DFT results

- Se₃Sr₂ (C2/c): r²SCAN+rVV10 C46 -4.0 GPa
- Y2CuGe4O12 (P-1): DFT (r2SCAN) C44 44.3 GPa, C55 55.5 GPa, C66 47.9 GPa, C14 -10.2 GPa, C15 -2.4 GPa, C16 -13.4 GPa
- BFeSi (C2/m): DFT (r2SCAN) C11 487 GPa, C12 115 GPa, C13 87.3 GPa, C22 312 GPa, C23 140 GPa, C33 453 GPa
- Zr4Ru3Rh (Pmmm): DFT (r2SCAN) C44 74.2 GPa, C55 61.4 GPa, C66 61.4 GPa
- La4CuMn3O12 (P-1): r²SCAN+U C44 72.6 GPa, C55 82.2 GPa, C66 51.3 GPa, C14 2.9 GPa, C15 -2.8 GPa, C16 1.4 GPa
- Ta2Nb5Mo4 (C2/m): DFT (r2SCAN) C46 13.3 GPa
- Br₆RbScSn (P312): r²SCAN+rVV10 C11 28.7 GPa, C12 23.0 GPa, C13 11.3 GPa, C33 11.3 GPa, C44 7.4 GPa, C15 3.2 GPa
- Ga₂La₄Zn (R3̄m): DFT (r2SCAN) C11 70.7 GPa, C12 38.8 GPa, C13 23.3 GPa, C33 78.5 GPa, C44 13.0 GPa, C14 -3.1 GPa